First-principles data

spinel VMg2O4, Al_Mg defect, substitution level 1/8 by DFT-PBEsol -> near-Fermi-level density of states (DOS, window half-width ≈ 0.4 eV) 0.367 states/eV per atom, spin polarization near the Fermi level 99.98 %, total spin moment ms of the cell 5 Bohr magnetons, highest spin moment of any atom 1.082 Bohr magnetons
In4PtSr [Cmcm, No. 63] by r2SCAN+SOC -> near-Fermi-level density of states (DOS, window half-width ≈ 0.4 eV) 0.354 states/eV per atom
Ru5Y6Mg [C2/m, No. 12], Pd_Ru defect (site 3 of 3), substitution level 1/10 by HSE12s -> near-Fermi-level density of states (DOS, window half-width ≈ 0.4 eV) 0.436 states/eV per atom
ZrMg3 [P4/mmm, No. 123], Kr_i^0 defect, 48-atom supercell by SOGGA -> near-Fermi-level density of states (DOS, window half-width ≈ 0.4 eV) 0.578 states/eV per atom
HfZrPd2Cu2Al2 [P-4m2], neutral Hf vacancy, 32-atom cell by r2SCAN+SOC -> near-Fermi-level density of states (DOS, window half-width ≈ 0.4 eV) 0.456 states/eV per atom
Y8GeSe3S3 [R-3m, No. 166] by r2SCAN+SOC -> near-Fermi-level density of states (DOS, window half-width ≈ 0.4 eV) 0.405 states/eV per atom
MoW2TaP4 [P3m1, No. 156] by MS-B86bl -> near-Fermi-level density of states (DOS, window half-width ≈ 0.4 eV) 0.403 states/eV per atom
TiNiSi4 [C2/m], neutral Ni-on-Ti antisite, 36-atom cell by HSEsol -> near-Fermi-level density of states (DOS, window half-width ≈ 0.4 eV) 0.261 states/eV per atom